Within DFT (PBE), the LiTaO₃ (010) surface (space group Cmcm) (7.5 Å film) (remark: doubtful: it includes the strain energy of another functional's geometry) is found to have a surface energy of 3.14 J/m².

the ordered In₀.₅Al₀.₅Sb (112̄0) surface (space group R3m) (9.1 Å film) was studied in PET-MAD-S 1.6 (machine-learned potential), where its surface energy equals 0.53 J/m².

Within rVV10, ThTe₂I₂ (space group C2/m) is found to have a formation energy from the elements of -1.19 eV/atom.

Within DFT (PBE), the Sr₂MgB₂O₆ (100) surface (space group C2/m) (4.0 Å film) is found to have an E_vac − E_VBM of 4.08 eV.

A neutral B interstitial (Bᵢ) in CsRbB₂C₁₄ (space group Cm) (36-atom cell) was studied in DFT (PBEsol) (remark: doubtful), where its maximum local spin moment equals 0.360 Bohr magnetons.

the Li₂SnF₆ (101̄0) surface (space group P3̄1m) (17.5 Å film) was studied in RPBE, where its surface energy equals 0.28 J/m².

Within HSE06@PBE, the corundum-type Ga₂O₃ (0001) surface (9.1 Å film) is found to have a computed bandgap energy of 4.27 eV. Experimentally, bulk Ga2O3 (α, corundum, R-3c) has a band gap of 5.1 eV.

Within DFT (PBEsol), the NbCoSn (110) surface (space group F4̄3m) (8.3 Å film) is found to have a surface energy of 2.34 J/m².

The (10-10) surface of AuCu3Sn4 (space group P-3m1) (10.8 Å film) was studied in SevenNet-l3i5 (machine-learned potential), where its surface energy equals 0.53 J/m².

the Si₃GeSn₂ (100) surface (space group I4̄m2) (4.1 Å film, hydrogen-capped) was studied in DFT (PBEsol), where its surface energy referenced to the bulk and molecular H₂ equals 0.266 J/m².

the Li₂CaSiO₄ (100) surface (space group I4̄2m) (7.6 Å film) was studied in DFT-LDA (remark: doubtful: it includes the strain energy of another functional's geometry), where its surface energy equals 1.45 J/m².

A neutral Sr interstitial (Srᵢ) in LiSrN (space group P4₂/mmc) (24-atom cell) was studied in PBE+D3, where its maximum local spin moment equals 0.000 Bohr magnetons.

Within DFT (PBE), the rock-salt LaSb (001) surface (12.9 Å film) is found to have a surface energy of 0.50 J/m².

the CdHgBeTe₃ (112̄0) surface (space group P3m1) (6.7 Å film) was studied in DFT (PBE), where its computed bandgap energy equals 1.33 eV.

the CoAl (001) surface (space group C2/m) (3.9 Å film) was studied in DFT (PBEsol), where its surface energy equals 2.17 J/m².

the L10 CoPt (110) surface (7.5 Å film) was studied in DFT (PBEsol), where its surface energy equals 2.58 J/m².